Calculated properties

formula  space group  method  result  experiment
Gd2PuO6  #71  DFT-r2SCAN  ρ_calc 9.40 g/cm3; cohesive energy 6.46 eV atom⁻¹  -
Mg2Ir  I4/mmm  DFT-PBE  ρ_calc 7.87 g/cm3; E_compound − E_competing phases 26 meV/atom; cohesive energy 3.75 eV atom⁻¹; D(EF) 0.31 per eV per atom  -
alpha-LiNH2  -  DFT-r2SCAN  ρ_calc 1.22 g/cm3; E_compound − E_competing phases -80 meV/atom; cohesive energy 3.32 eV atom⁻¹  density = 1.18 g/cm³ (given as specific gravity)
Li2Mg5Ni3O10  C2/m  DFT-r2SCAN  ρ_calc 4.42 g/cm3; cohesive energy 4.90 eV atom⁻¹; D(EF) 0.07 per eV per atom  -
Cs2Li5Zn2Cl11  #146  DFT-r2SCAN  ρ_calc 2.53 g/cm3; E_compound − E_competing phases 54 meV/atom; cohesive energy 3.21 eV atom⁻¹  -
La2NiMnO6  #225  DFT-r2SCAN  ρ_calc 7.10 g/cm3; E_compound − E_competing phases 29 meV/atom; cohesive energy 6.09 eV atom⁻¹  -
ReTcCoP  #82  DFT-r2SCAN  ρ_calc 12.42 g/cm3; E_compound − E_competing phases 144 meV/atom; cohesive energy 5.74 eV atom⁻¹; D(EF) 0.58 per eV per atom  -
CaSc3NiSi5  #59  DFT-r2SCAN  ρ_calc 3.54 g/cm3; E_compound − E_competing phases 23 meV/atom; cohesive energy 4.97 eV atom⁻¹; D(EF) 0.47 per eV per atom  -